Computed values

r²SCAN predicts that an O atom (bonded to 1 Ga and 3 Zn; 3.77 Å from the defect) at interstitial H (charge -1; as a hydroxyl; nearest metals Ga at 2.4 Å, Zn at 2.5 Å, Zn at 2.5 Å, Zn at 2.6 Å and Zn at 3.0 Å) in Ga-Zn-O in the amorphous phase (Ga:Zn at. ratio 1:5) (remark: not checked against measurements; a learned potential made the glass; it may ionize in a larger cell; metals trap two of the electrons, and in HSE06 such forms are almost never as stable as charge +1; includes a lasting rearrangement of the glass; without the cell's charged background, about 0.2 eV higher per unit of positive charge; with the core hole its sign may differ) has an O 1s BE shift (initial state only) vs. mean O BE of the defect-free film of 0.16 eV and an initial-state O 1s core-level binding energy shift relative to the same atom in the defect-free structure of -0.04 eV.
r²SCAN predicts that an O atom (bonded to 2 Ga and 1 Zn; 3.62 Å from the defect) at interstitial H (charge -1; as H on metal; nearest metals Ga at 1.6 Å, Ga at 1.9 Å, Ga at 2.6 Å, Zn at 2.7 Å and Zn at 3.2 Å) in amorphous Ga-Zn oxide (Ga:Zn = 2:1) (remark: not checked against measurements; a learned potential made the glass; usually not the lowest form at this charge; without the cell's charged background, about 0.2 eV higher per unit of positive charge; with the core hole its sign may differ) has an O 1s BE shift (initial state only) vs. mean O BE of the defect-free film of 0.05 eV and an initial-state O 1s core-level binding energy shift relative to the same atom in the defect-free structure of 0.00 eV.
r²SCAN gives an O atom (bonded to 3 In and 1 Zn; 3.78 Å from the defect) at interstitial H (charge +1; as a hydroxyl; nearest metals Zn at 2.5 Å, In at 2.6 Å, In at 2.9 Å, In at 3.1 Å and Ga at 3.2 Å) in amorphous InGaZnO_x (In/Ga/Zn molar ratio 4/2/3) (remark: not checked against measurements; a learned potential made the glass; without the cell's charged background, about 0.2 eV higher per unit of positive charge; with the core hole its sign may differ) an O 1s BE shift (initial state only) vs. mean O BE of the defect-free film of 0.44 eV and an initial-state O 1s core-level binding energy shift relative to the same atom in the defect-free structure of -0.07 eV.
r²SCAN gives an O atom (bonded to 1 In and 2 Ga; 3.85 Å from the defect) at an O vacancy (charge 0; the missing O was bonded to 1 In, 1 Ga and 2 Zn; nearest metals In at 1.7 Å, Ga at 1.7 Å, Zn at 2.4 Å, Zn at 2.8 Å and In at 3.6 Å) in glassy InGaZnO4 (remark: not checked against measurements; a learned potential made the glass; with the core hole its sign may differ) an O 1s BE shift (initial state only) vs. mean O BE of the defect-free film of 0.02 eV and an initial-state O 1s core-level binding energy shift relative to the same atom in the defect-free structure of -0.06 eV.
r²SCAN gives an O atom (bonded to 3 Ga; 2.78 Å from the defect) (the lower in shift of 2 such) at an O vacancy holding one H (charge +1; as H on metal; the missing O was bonded to 2 Ga and 1 Zn; nearest metals Ga at 1.9 Å, Ga at 2.0 Å, Ga at 3.2 Å, Ga at 3.3 Å and Zn at 3.5 Å) in Ga-Zn-O in the amorphous phase (Ga:Zn at. ratio 5:1) (remark: not checked against measurements; a learned potential made the glass; without the cell's charged background, about 0.2 eV higher per unit of positive charge; with the core hole its sign may differ) an O 1s BE shift (initial state only) vs. mean O BE of the defect-free film of -0.18 eV and an initial-state O 1s core-level binding energy shift relative to the same atom in the defect-free structure of 0.13 eV.
r²SCAN predicts that an O atom (bonded to 2 In and 2 Zn; 3.62 Å from the defect) at an O vacancy holding two H (charge +2; as one H on metal and a hydroxyl; the missing O was bonded to 4 In; nearest metals In at 1.9 Å, In at 2.2 Å, In at 2.3 Å, In at 2.3 Å and Zn at 3.5 Å) in In-Zn-O in the amorphous phase (In:Zn at. ratio 1:1) (remark: not checked against measurements; a learned potential made the glass; without the cell's charged background, about 0.2 eV higher per unit of positive charge; with the core hole its sign may differ) has an O 1s BE shift (initial state only) vs. mean O BE of the defect-free film of -0.01 eV and an initial-state O 1s core-level binding energy shift relative to the same atom in the defect-free structure of 0.23 eV.
r²SCAN gives an O atom (bonded to 3 Ga; 3.70 Å from the defect) at an O vacancy (charge +2; the missing O was bonded to 3 Ga; nearest metals Ga at 2.0 Å, Ga at 2.1 Å, Ga at 2.7 Å, Ga at 3.0 Å and Ga at 3.0 Å) in amorphous Ga2O3 (remark: not checked against measurements; a learned potential made the glass; without the cell's charged background, about 0.2 eV higher per unit of positive charge; with the core hole its sign may differ) an O 1s BE shift (initial state only) vs. mean O BE of the defect-free film of 0.39 eV and an initial-state O 1s core-level binding energy shift relative to the same atom in the defect-free structure of 0.16 eV.
r²SCAN predicts that an O atom (bonded to 3 In and 1 Zn; 3.94 Å from the defect) at an O vacancy holding two H (charge 0; as two H on metals; the missing O was bonded to 4 In; nearest metals In at 2.2 Å, In at 2.2 Å, In at 2.2 Å, In at 2.3 Å and In at 3.7 Å) in amorphous In-Ga-Zn oxide (In:Ga:Zn = 4:1:1) (remark: not checked against measurements; a learned potential made the glass; includes a lasting rearrangement of the glass; with the core hole its sign may differ) has an O 1s BE shift (initial state only) vs. mean O BE of the defect-free film of 0.08 eV and an initial-state O 1s core-level binding energy shift relative to the same atom in the defect-free structure of 0.23 eV.
r²SCAN predicts that an O atom (bonded to 1 In, 1 Ga and 1 Zn; 2.25 Å from the defect) at interstitial H (charge +1; as a hydroxyl; nearest metals Zn at 2.5 Å, Zn at 2.5 Å, In at 2.7 Å, Ga at 2.9 Å and Zn at 3.0 Å) in amorphous InGaZnO_x (In/Ga/Zn molar ratio 1/3/6) (remark: not checked against measurements; a learned potential made the glass; the structure isn't a minimum in HSE06; without the cell's charged background, about 0.2 eV higher per unit of positive charge; with the core hole its sign may differ) has an O 1s BE shift (initial state only) vs. mean O BE of the defect-free film of -0.31 eV and an initial-state O 1s core-level binding energy shift relative to the same atom in the defect-free structure of 0.19 eV.
r²SCAN gives an O atom (neighbours Zn at 2.01 Å (which has 4 O), Zn at 2.03 Å (4 O), In at 2.14 Å (5 O), In at 2.31 Å (4 O); 2.43 Å from the defect) at an O vacancy (charge 0; the missing O was bonded to 3 In and 1 Ga; nearest metals Ga at 1.6 Å, In at 1.9 Å, In at 2.4 Å, In at 2.4 Å and Ga at 3.5 Å) in amorphous InGaZnO_x (In/Ga/Zn molar ratio 2/1/2) (remark: not checked against measurements; a learned potential made the glass; with the core hole its sign may differ) an O 1s BE shift (initial state only) vs. mean O BE of the defect-free film of 0.38 eV and an initial-state O 1s core-level binding energy shift relative to the same atom in the defect-free structure of 0.58 eV.
r²SCAN gives an O atom (bonded to 2 In and 1 Ga; 2.92 Å from the defect) at interstitial H (charge +1; as a hydroxyl; nearest metals In at 2.4 Å, In at 2.5 Å, Ga at 2.6 Å, In at 2.8 Å and In at 3.0 Å) in amorphous In-Ga-Zn oxide (In:Ga:Zn = 2:1:1) (remark: not checked against measurements; a learned potential made the glass; without the cell's charged background, about 0.2 eV higher per unit of positive charge; with the core hole its sign may differ) an O 1s BE shift (initial state only) vs. mean O BE of the defect-free film of -0.15 eV and an initial-state O 1s core-level binding energy shift relative to the same atom in the defect-free structure of 0.21 eV.
r²SCAN predicts that an O atom (neighbours Zn at 1.95 Å (which has 4 O), In at 2.02 Å (5 O), In at 2.04 Å (4 O); 2.39 Å from the defect) at an O vacancy (charge +2; the missing O was bonded to 3 In and 1 Zn; nearest metals In at 2.3 Å, Zn at 2.5 Å, In at 2.7 Å, In at 3.2 Å and In at 3.3 Å) in In-Zn-O in the amorphous phase (In:Zn at. ratio 1:2) (remark: not checked against measurements; a learned potential made the glass; without the cell's charged background, about 0.2 eV higher per unit of positive charge; with the core hole its sign may differ) has an O 1s BE shift (initial state only) vs. mean O BE of the defect-free film of 0.18 eV and an initial-state O 1s core-level binding energy shift relative to the same atom in the defect-free structure of 0.64 eV.